Calculated properties

Task: estimate the LDA result for o-HfO$_2$ (Pca2₁, polar) ((001) orientation, 0% biaxial strain, uniform P reversal, +P → tetragonal → -P) (remark: the same calculation in r2SCAN+rVV10 missed its lab check; real films switch at far lower fields).
Answer: intrinsic coercive field from the path's steepest slope (forward) 19.1 MV/cm and intrinsic coercive field from the path's steepest slope (backward) 19.1 MV/cm

Task: estimate the r2SCAN result for Pca2₁ ZrO$_2$ with 3.12% Mg on cation sites, compensated by vacancies on 1.56% of O sites ((111) layer under equibiaxial strain of +1%, one Zr$_{31}$MgO$_{63}$ special quasi-random cell, domain-wall-free switching through Pbcm with oxygen displaced across the cation layers) (remark: the same calculation in r2SCAN+rVV10 missed its lab check; real films switch at far lower fields).
Answer: intrinsic coercive field from the path's steepest slope (forward) 15.3 MV/cm and intrinsic coercive field from the path's steepest slope (backward) 14.4 MV/cm

Task: estimate the r²SCAN+rVV10 result for wurtzite-type AlN ((0001) film with ε$_{xx}$ = ε$_{yy}$ = -3% in the film plane, all dipoles reversed together via the layered hexagonal structure) (remark: this method missed its lab check; real films switch at far lower fields).
Answer: intrinsic coercive field from the path's steepest slope (forward) 53.7 MV/cm and intrinsic coercive field from the path's steepest slope (backward) 53.9 MV/cm

Q: What does PBEsol give for polar orthorhombic (Pca21) HfO2 with Ca on 6.25% of the cation sites and Mo on 6.25% of the cation sites (stress-free, one quasi-random Hf28Ca2Mo2O64 cell, uniform polarization reversal with the polar and spacer layers swapping roles) (remark: the same calculation in r2SCAN+rVV10 missed its lab check; another path to the same state is lower; real films switch at far lower fields)?
A: The intrinsic coercive field from the path's steepest slope (forward) is 10.3 MV/cm and the intrinsic coercive field from the path's steepest slope (backward) is 11.3 MV/cm.

Task: estimate the r²SCAN+rVV10 result for O-substituted wurtzite AlN (anion-site fraction 12.5%) with compensating cation vacancies (cation-site fraction 4.17%) (free of stress, Al$_{46}$N$_{42}$O$_6$ per cell, coherent 180° polarization switching through the hexagonal layered form) (remark: this method missed its lab check; real films switch at far lower fields).
Answer: intrinsic coercive field from the path's steepest slope (forward) 29.2 MV/cm and intrinsic coercive field from the path's steepest slope (backward) 29.2 MV/cm

Task: estimate the r2SCAN result for wurtzite AlN with In on 16.7% of the cation sites, with the dopants filling whole columns along c (stress-free, Al40In8N48 cell, uniform polarization reversal through the layered hexagonal structure) (remark: the same calculation in r2SCAN+rVV10 missed its lab check; real films switch at far lower fields).
Answer: intrinsic coercive field from the path's steepest slope (forward) 39.6 MV/cm and intrinsic coercive field from the path's steepest slope (backward) 39.5 MV/cm

Q: What does r2SCAN give for Pca2₁ Hf$_{0.5}$Zr$_{0.5}$O$_2$ with 6.25% Al on cation sites, compensated by vacancies on 1.56% of O sites (zero stress, single Hf$_{15}$Zr$_{15}$Al$_2$O$_{63}$ SQS cell, homogeneous polarization switching with polar and spacer layers interchanged) (remark: the same calculation in r2SCAN+rVV10 missed its lab check; real films switch at far lower fields)?
A: The intrinsic coercive field from the path's steepest slope (forward) is 9.3 MV/cm and the intrinsic coercive field from the path's steepest slope (backward) is 6.0 MV/cm.

Q: What does PBEsol give for Pca2₁ ZrO$_2$ with 6.25% Y on cation sites, compensated by vacancies on 1.56% of O sites (stress-free, one Zr$_{30}$Y$_2$O$_{63}$ SQS, homogeneous ferroelectric reversal, oxygen shifting across the cation planes via the Pbcm phase) (remark: the same calculation in r2SCAN+rVV10 missed its lab check; real films switch at far lower fields)?
A: The intrinsic coercive field from the path's steepest slope (forward) is 15.6 MV/cm and the intrinsic coercive field from the path's steepest slope (backward) is 14.7 MV/cm.

Task: estimate the LDA result for wurtzite Al$_{0.67}$Sc$_{0.33}$N with 2.08% B on the cation sublattice (zero pressure, single Al$_{31}$Sc$_{16}$BN$_{48}$ SQS realization, uniform (no nucleation or domain walls) switching through the layered hexagonal structure) (remark: the same calculation in r2SCAN+rVV10 missed its lab check; real films switch at far lower fields).
Answer: intrinsic coercive field from the path's steepest slope (forward) 11.0 MV/cm and intrinsic coercive field from the path's steepest slope (backward) 10.1 MV/cm

Task: estimate the PBEsol result for Pca21 La:HfO$_2$ (6.25% La on the cation sublattice, 1.56% compensating V_O on the O sublattice, dopants filling adjacent (001) cation planes in sequence) (Hf$_{30}$La$_2$O$_{63}$ simulation cell under stress-free conditions, homogeneous 180° switching with the roles of the ferroelectric and spacer layers reversed) (remark: the same calculation in r2SCAN+rVV10 missed its lab check; real films switch at far lower fields).
Answer: intrinsic coercive field from the path's steepest slope (forward) 14.3 MV/cm and intrinsic coercive field from the path's steepest slope (backward) 13.7 MV/cm

Q: What does r²SCAN+rVV10 give for polar orthorhombic (Pca21) Hf0.5Zr0.5O2 with Ge on 6.25% of the cation sites ((001) film at +2% biaxial strain, one quasi-random Hf15Zr15Ge2O64 cell, uniform polarization reversal with the polar and spacer layers swapping roles) (remark: this method missed its lab check; the path passes a structure below both polar states; real films switch at far lower fields)?
A: The intrinsic coercive field from the path's steepest slope (forward) is 25.0 MV/cm and the intrinsic coercive field from the path's steepest slope (backward) is 25.7 MV/cm.

Q: What does PBEsol give for Al–Y co-doped polar o-phase Hf$_{0.5}$Zr$_{0.5}$O$_2$ (Pca2_1) with Al on 3.12% and Y on 3.12% of cation sites, compensated by vacancies on 1.56% of O sites (stress-free, one Hf$_{15}$Zr$_{15}$AlYO$_{63}$ SQS, homogeneous ferroelectric reversal along the tetragonal-mediated path) (remark: the same calculation in r2SCAN+rVV10 missed its lab check; real films switch at far lower fields)?
A: The intrinsic coercive field from the path's steepest slope (forward) is 9.8 MV/cm and the intrinsic coercive field from the path's steepest slope (backward) is 8.8 MV/cm.